LDA on PBEsol geometries run on W (Im-3m), randomly placed Pt atoms on W sites, 3.0 per 100 lattice sites finished: density of states at the Fermi level = 0.54 states/(eV atom)
LDA on PBEsol geometries run on cubic Mo (#229), I randomly substituted for Mo, 6.0 per 100 lattice sites finished: density of states at the Fermi level = 0.65 states/(eV atom)
LDA on PBEsol geometries run on CuAl2 (I4/mcm), randomly placed Co atoms on Cu sites, 11.9 per 100 lattice sites, or 36% of the Cu sites finished: density of states at the Fermi level = 0.44 states/(eV atom)
DFT-PBEsol run on IrAl (Pm-3m), randomly placed F atoms on Ir sites, 6.1 per 100 lattice sites, or 12% of the Ir sites (remark: many defects may have changed form on relaxing; not fully relaxed) finished: density of states at the Fermi level = 0.18 states/(eV atom)
r2SCAN on PBEsol geometries run on cubic Ta (#229), Mg randomly substituted for Ta, 12.0 per 100 lattice sites finished: density of states at the Fermi level = 1.0 states/(eV atom)
r2SCAN on PBEsol geometries run on cubic Ni3Al (#221), Al randomly substituted for Ni, 12.0 per 100 lattice sites, or 16% of the Ni sites, begun with parallel moments (remark: any ferromagnetism of this host is weak, and may not be real; this functional tends to overestimate metals' moments) finished: density of states at the Fermi level = 0.40 states/(eV atom)
r2SCAN on PBEsol geometries run on CoSi2 (Fm-3m), randomly placed In atoms on Si sites, 2.9 per 100 lattice sites, or 4% of the Si sites finished: density of states at the Fermi level = 0.36 states/(eV atom)
DFT-PBEsol run on hexagonal Ru (#194), Zr randomly substituted for Ru, 12.0 per 100 lattice sites finished: density of states at the Fermi level = 0.86 states/(eV atom)
LDA on PBEsol geometries run on a-Mo36Si54C10, melt-quenched (remark: some light atoms bonded to each other; a learned potential made the glass) finished: density of states at the Fermi level = 0.44 states/(eV atom)
LDA on PBEsol geometries run on a-Ti54Al36N10, melt-quenched (remark: a learned potential made the glass) finished: density of states at the Fermi level = 0.85 states/(eV atom)
LDA on PBEsol geometries run on orthorhombic NiSi (#62), Al randomly substituted for Si, 6.2 per 100 lattice sites, or 12% of the Si sites finished: density of states at the Fermi level = 0.23 states/(eV atom)
LDA on PBEsol geometries run on cubic Al3Sc (#221), randomly distributed F interstitials, 5.8 per 100 lattice sites (remark: the interstitials may not be on their most stable site) finished: density of states at the Fermi level = 0.35 states/(eV atom)
DFT-PBEsol run on cubic NiSi2 (#225), Pt randomly substituted for Ni, 2.9 per 100 lattice sites, or 9% of the Ni sites finished: density of states at the Fermi level = 0.30 states/(eV atom)
DFT-PBEsol run on cubic RhAl (#221), Mg randomly substituted for Al, 11.8 per 100 lattice sites, or 24% of the Al sites finished: density of states at the Fermi level = 0.20 states/(eV atom)
PBEsol + non-self-consistent spin-orbit coupling on rescaled r2SCAN geometries run on tetragonal Ru2Al3 (#139), self-supporting film (orientation (110), thickness 0.87 nm), 4 atomic layers finished: density of states at the Fermi level = 0.459 states/(eV atom)
RPBE on rescaled r2SCAN geometries run on cubic Au (#225), freestanding [110]-oriented nanowire, 2.3 nm in diameter,, 69 atoms per repeat finished: density of states at the Fermi level = 0.361 states/(eV atom)